Simulation summary

Ce$_{4}$AsTe$_{3}$ (I4/mmm)
functional: r²SCAN+rVV10
first-neighbor distance r(Ce–As): 2.99 Å
first-neighbor distance r(Ce–Te): 3.17 Å

Ba$_{3}$(CN$_{2}$)$_{2}$ (Immm)
functional: r²SCAN
first-neighbor distance r(C–N): 1.25 Å
first-neighbor distance r(Ba–C): 2.84 Å
first-neighbor distance r(Ba–N): 2.90 Å

barium strontium calcium chloride (BaSrCa$_{2}$Cl$_{8}$) (P2/m)
functional: r²SCAN+rVV10
first-neighbor distance r(Ca–Cl): 2.71 Å
first-neighbor distance r(Sr–Cl): 2.86 Å
first-neighbor distance r(Ba–Cl): 3.02 Å

Ho$_{4}$O$_{4}$(BO$_{3}$)Cl (P2$_{1}$/c)
functional: r²SCAN
first-neighbor distance r(B–O): 1.36 Å
first-neighbor distance r(Ho–O): 2.19 Å
first-neighbor distance r(Ho–Cl): 2.85 Å

selenium hydride (Pbcm)
functional: r²SCAN+rVV10
first-neighbor distance r(H–Se): 1.48 Å

germanium(IV) oxide (I4$_{1}$/amd)
functional: r²SCAN
first-neighbor distance r(Ge–O): 1.87 Å

intermetallic CaRhSn (P$\bar{6}$2m)
functional: r²SCAN
first-neighbor distance r(Rh–Sn): 2.74 Å
first-neighbor distance r(Ca–Rh): 2.95 Å

LaNiIn3 (I4mm)
functional: r²SCAN
first-neighbor distance r(Ni–In): 2.47 Å
first-neighbor distance r(La–In): 3.38 Å

intermetallic FeCo$_{7}$Ir$_{2}$ (P$\bar{1}$)
functional: r²SCAN
nearest-neighbour spacing d(Co–Co): 2.49 Å
first-neighbor distance r(Co–Ir): 2.53 Å
first-neighbor distance r(Fe–Co): 2.54 Å

manganese aluminum silicide (Mn$_{2}$Al$_{3}$Si$_{2}$) (Cm)
functional: r²SCAN
first-neighbor distance r(Mn–Si): 2.36 Å
first-neighbor distance r(Al–Si): 2.50 Å
first-neighbor distance r(Mn–Al): 2.50 Å
nearest-neighbour spacing d(Al–Al): 2.52 Å

Fe6Al5 (C2/m)
functional: r²SCAN
first-neighbor distance r(Fe–Al): 2.44 Å
nearest-neighbour spacing d(Fe–Fe): 2.47 Å

In3SeS3 (I-43m)
functional: r²SCAN
first-neighbor distance r(In–S): 2.68 Å
first-neighbor distance r(In–Se): 2.68 Å

La$_{2}$NiGeO$_{6}$ (C2/m)
functional: r²SCAN+U
first-neighbor distance r(Ge–O): 1.89 Å
first-neighbor distance r(Ni–O): 2.05 Å
first-neighbor distance r(La–O): 2.40 Å

scandium nickel boride (Sc$_{3}$Ni$_{7}$B$_{2}$) (P6$_{3}$/mmc)
functional: r²SCAN
first-neighbor distance r(Ni–B): 2.01 Å
nearest-neighbour spacing d(Ni–Ni): 2.44 Å
first-neighbor distance r(Sc–B): 2.82 Å
first-neighbor distance r(Sc–Ni): 2.83 Å

gold indium antimonide (Au$_{14}$InSb) (Amm2)
functional: r²SCAN
first-neighbor distance r(Au–In): 2.84 Å
nearest-neighbour spacing d(Au–Au): 2.85 Å
first-neighbor distance r(Au–Sb): 2.87 Å

ScZr$_{2}$NiCu$_{2}$Al$_{3}$ (Amm2)
functional: r²SCAN
first-neighbor distance r(Cu–Al): 2.51 Å
first-neighbor distance r(Ni–Al): 2.53 Å
first-neighbor distance r(Sc–Ni): 2.67 Å
first-neighbor distance r(Zr–Ni): 2.67 Å

intermetallic La$_{2}$Ru$_{2}$Zn (C2/c)
functional: r²SCAN
first-neighbor distance r(La–Ru): 2.51 Å
first-neighbor distance r(Ru–Zn): 2.61 Å

intermetallic Y$_{2}$Ni$_{4}$ZnGa$_{3}$ (P$\bar{4}$m2)
functional: r²SCAN
first-neighbor distance r(Ni–Ga): 2.37 Å
first-neighbor distance r(Ni–Zn): 2.43 Å
first-neighbor distance r(Y–Ni): 3.03 Å

intermetallic Au$_{3}$Sn$_{2}$Bi$_{3}$ (Cmcm)
functional: r²SCAN+rVV10
first-neighbor distance r(Au–Sn): 2.74 Å
first-neighbor distance r(Au–Bi): 3.07 Å

intermetallic VAu$_{3}$ (P4/nmm)
functional: r²SCAN
first-neighbor distance r(V–Au): 2.71 Å
nearest-neighbour spacing d(Au–Au): 2.84 Å

FeTi3Sn2(PO4)6 (P1)
functional: r²SCAN+U
first-neighbor distance r(P–O): 1.50 Å
first-neighbor distance r(Ti–O): 1.85 Å
first-neighbor distance r(Fe–O): 2.01 Å
first-neighbor distance r(Sn–O): 2.17 Å

BaAgTe$_{2}$Se$_{4}$ (I$\bar{4}$2m)
functional: r²SCAN+rVV10
first-neighbor distance r(Ag–Se): 2.64 Å
first-neighbor distance r(Te–Se): 2.76 Å
first-neighbor distance r(Ba–Se): 3.36 Å

calcium zinc germanide (CaZn$_{3}$Ge$_{2}$) (C2/m)
functional: r²SCAN
first-neighbor distance r(Zn–Ge): 2.48 Å
first-neighbor distance r(Ca–Ge): 3.09 Å

Y2NiPtSi4 (Amm2)
functional: r²SCAN
first-neighbor distance r(Ni–Si): 2.26 Å
first-neighbor distance r(Pt–Si): 2.37 Å
first-neighbor distance r(Y–Si): 3.05 Å

intermetallic Mg$_{2}$HfPt$_{3}$ (P$\bar{3}$m1)
functional: r²SCAN
first-neighbor distance r(Hf–Pt): 2.70 Å
first-neighbor distance r(Mg–Pt): 2.72 Å

Ca$_{3}$SbP (C2/m)
functional: r²SCAN+rVV10
first-neighbor distance r(Ca–P): 2.72 Å
first-neighbor distance r(Ca–Sb): 3.13 Å

Hf2FeCo (P4/mmm)
functional: r²SCAN
first-neighbor distance r(Hf–Co): 2.73 Å
first-neighbor distance r(Hf–Fe): 2.73 Å

intermetallic BaAg$_{2}$Zn$_{2}$ (P$\bar{1}$)
functional: r²SCAN
nearest-neighbour spacing d(Zn–Zn): 2.54 Å
first-neighbor distance r(Ag–Zn): 2.55 Å
first-neighbor distance r(Ba–Zn): 3.44 Å

MgZrPtCu (F-43m)
functional: r²SCAN
first-neighbor distance r(Mg–Cu): 2.79 Å
first-neighbor distance r(Mg–Pt): 2.79 Å
first-neighbor distance r(Zr–Pt): 2.79 Å

Ba2USbSe6 (P21/c)
functional: r²SCAN+rVV10
first-neighbor distance r(U–Se): 2.72 Å
first-neighbor distance r(Sb–Se): 2.80 Å
first-neighbor distance r(Ba–Se): 3.25 Å

intermetallic Co$_{3}$GaSn$_{5}$ (C2/m)
functional: r²SCAN
first-neighbor distance r(Co–Ga): 2.36 Å
first-neighbor distance r(Co–Sn): 2.45 Å

potassium uranium titanium telluride (K$_{2}$U$_{2}$TiTe$_{6}$) (C2/m)
functional: r²SCAN+rVV10
first-neighbor distance r(Ti–Te): 2.89 Å
first-neighbor distance r(U–Te): 3.09 Å
first-neighbor distance r(K–Te): 3.46 Å